First-principles data

When Nb2Te (P4/nmm) is calculated with r2SCAN+rVV10, the formation energy is -0.35 eV per atom.
When RbBiTi2O6 (R3) is calculated with PBEsol, the formation energy is -2.44 eV per atom.
When Ra2ZrTe4 (I4/mmm) is calculated with r2SCAN+rVV10, the calculated least direct gap is 0.20 eV.
When AgTe2 (P-3m1) is calculated with r2SCAN+rVV10, the share of sunlight that a flat surface absorbs is 23 %, the plasmonic quality −ε1/ε2 at 633 nm is 1.18, the reflectance at 633 nm is 79 %, the transmittance of daylight through a film 10 nm thick is 19 %, the contrast of the reflectance between polarisations at 633 nm is 7 points and the mean ε2 of the transitions between bands from 800 to 2500 nm is 71.9.